* CaNiMn4N4 in P21/m: r2SCAN bulk elastic modulus 114 GPa
* MgHg7Te8 in R3m: r2SCAN+rVV10 bulk elastic modulus 42 GPa
* SrPbLa2Ni2Ru2O12 in P-1: r2SCAN bulk elastic modulus 165 GPa
* Ti2NbV in Fm-3m: r2SCAN bulk elastic modulus 95 GPa